{"formula": "fluorinated m-HfO₂(-111) at a coverage of 18.3 F atoms nm⁻²", "case": "surface Hf atom (bonded to 3 O, 4 F and H; 2.2 Å below the adsorbate-free surface's top heavy atom) beside intact adsorbed SiHMe3, surface coverage 0.76 nm⁻²", "xc": "HSE06 ΔSCF on r2SCAN+rVV10 geometries", "remark": "its lab check passed, but had no case like this; the surface is metastable, as it has a lower form; a bond of the surface opens; less sure for a transition metal in a compound", "Hf 4f7/2 CLS relative to the substrate component [eV]": 0.86}
{"formula": "ruthenium aluminide (RuAl)", "sg": "#221", "case": "substitutional vanadium on the Al site", "xc": "RPBE on r2SCAN geometries", "remark": "not checked against measurements", "heat of solution of vanadium (references: bulk V and bulk Al) [eV]": -0.01}
{"formula": "tetragonal (P42/nmc) Hf0.75Zr0.25O2 with Ca on 3.12% of the cation sites and compensating vacancies on 1.56% of the O sites", "case": "stress-free, one quasi-random Hf23Zr8CaO63 cell", "xc": "DFT (LDA)", "remark": "not checked against measurements", "mean high-frequency relative permittivity": 5.25}
{"formula": "diffusion of the pair of substitutional Co and a vacancy on Ni sites along the Σ3 (111)[1-10] symmetric tilt grain boundary in CsCl-type NiAl", "xc": "RPBE", "remark": "not checked against measurements; a lower path may exist", "migration barrier along [1-10] [eV]": 2.53, "migration barrier along [11-2] [eV]": 2.53, "excess migration barrier over bulk for the easiest direction [eV]": -0.29, "migration barrier in the easiest direction minus the bulk's, plus the segregation energy [eV]": -0.46}
{"formula": "Al₇BN₈", "sg": "#8", "case": "substitutional Re on the B site (ReB), ordered alloy", "xc": "DFT-HSE06", "lowest thermodynamically stable charge state [e]": -2}
{"formula": "bare W(110) slab", "case": "N atom (bonded to 2 C and Zr, and to W of the surface; one of 2 alike) of intact adsorbed ZrCp(NMe2)3, surface coverage 0.88 nm⁻²", "xc": "PBEsol ΔSCF on r2SCAN+rVV10 geometries", "remark": "not checked against measurements; partly dissociated, with a bond stretched by over 18%", "core-level N 1s binding-energy shift (relative to N bonded to 2 C and Zr in gaseous ZrCp(NMe2)3, a mean over 3 such atoms, after adding the adsorbate-free surface's work function) [eV]": 0.78}
{"formula": "a-C:H with a hydrogen content of 36 at.% (simulation cell C₉₆H₅₄)", "case": "reaction C-C + HBr → C-Br + H-C of one molecule with one C-C bond, at a representative 1.57 Å bond whose attacked C binds 1 H and 3 C and whose leaving C binds 4 C at 98°, 104° and 121° to the bond", "xc": "r2SCAN+rVV10", "remark": "this method missed its lab check on reaction energies; the glass is a bond-switching model; the product is barely a minimum", "net reaction energy E_rxn (reference: molecule in vacuum and empty glass matrix, negative values favorable) [eV]": 4.10}
{"formula": "zinc telluride (ZnTe)", "sg": "#216", "case": "H-Cl pair (Hᵢ–Cl(Te)), charge-state-specific ground-state geometry", "xc": "DFT-HSE06", "remark": "not checked against measurements", "formation energy relative to the unstrained crystal at -1.5% hydrostatic volume strain, defect charge 0 [meV]": -13, "formation energy relative to the unstrained crystal at +1.5% hydrostatic volume strain, defect charge 0 [meV]": 8, "E_f(ε) − E_f(0) for charge state q = 0, biaxial strain ε = -2% in the (001) plane, most favorable orientation [meV]": -201, "E_f(ε) − E_f(0) for charge state q = 0, biaxial strain ε = +2% in the (001) plane, most favorable orientation [meV]": -72, "strain-induced shift in formation energy for the lowest-energy defect orientation, uniaxial stress along [110], -1% strain, q = 0 [meV]": -71, "strain-induced shift in formation energy for the lowest-energy defect orientation, uniaxial stress along [110], +1% strain, q = 0 [meV]": -21}
{"formula": "zirconium trialuminide (Al₃Zr)", "sg": "#139", "case": "unsupported (110) film with a thickness of 1.27 nm, made, 9-atomic-layer D023 slab, both terminations Al, 300 K, in-plane current along [1-10]", "xc": "DFT-r2SCAN", "remark": "not checked against measurements", "width-normalized ballistic conductance at ΔEF = -0.2 eV [G₀/nm]": 4.75, "width-normalized ballistic conductance at ΔEF = -0.1 eV [G₀/nm]": 4.37, "width-normalized ballistic conductance at ΔEF = +0.1 eV [G₀/nm]": 4.41, "width-normalized ballistic conductance at ΔEF = +0.2 eV [G₀/nm]": 5.05}
{"formula": "AlN(10-10) slab with a single H adsorbed on every top-layer N and a single OH on every top-layer Al", "case": "band of the Al-O stretch of OH bonded to Al (mixed with the bend of OH bonded to Al; 3 modes per cell) at the reacting site before the step O-H* + Hf(NMe2)4 → O-Hf(NMe2)3* + HNMe2, cell area 0.9 nm²", "xc": "r2SCAN+rVV10", "lowest harmonic frequency in the band [cm^-1]": 760, "position of the band's highest-lying mode in the harmonic approximation [cm^-1]": 787}
{"formula": "GaF₃ (01-12) facet at its site of sixfold coordination", "case": "reaction Ga(C2H5)* + 2 F* → Ga vacancy + GaF2(C2H5)(g) at a top Ga atom (originally bonded to 6 F), 2.01 nm² surface cell", "xc": "RPBE//r2SCAN+rVV10", "remark": "not checked against measurements; a state may be metastable", "desorption energy of the etching product [eV]": 1.63}
{"formula": "4H-silicon carbide", "case": "substitutional vanadium on the Si site adjacent to substitutional P on the Si site, 4H polytype, charge 0, spin 1, on the quasi-cubic site of Si and the quasi-cubic site of Si, about C1 symmetry, nucleus: Si with 4 C at 1.83 to 1.93 Å, 3.08 Å from the atom with the most spin", "xc": "DFT-HSE06", "remark": "the isotropic part lacks core polarization", "isotropic ²⁹Si hyperfine parameter A_iso [MHz]": -16.8, "axial spin-dipolar term b of the ²⁹Si A-tensor (A∥ = a_iso + 2b) [MHz]": -0.78}